According to r²SCAN, N on P's site in zinc-blende InP (F-43m) (neutral) has a distance of the nitrogen atom from its nominal lattice position of 0.00 Å.
At the r²SCAN level, a nitrogen-for-oxygen substitution in indium gallium zinc oxide (ZnInGaO4) (R3m) (ordered cell, site: O, coordination: 3 Ga + 1 Zn, defect charge: 0, unpaired electrons: 1) shows a distance of the nitrogen atom from its nominal lattice position of 0.02 Å.
According to r²SCAN, a nitrogen-for-arsenic substitution in indium arsenide (InAs) (charge-neutral) has a distance of the nitrogen atom from its nominal lattice position of 0.00 Å.
At the r²SCAN level, a nitrogen-for-oxygen substitution in magnesium oxide (MgO) (charge state +1, 2 unpaired electrons) shows a distance of the nitrogen atom from its nominal lattice position of 0.00 Å.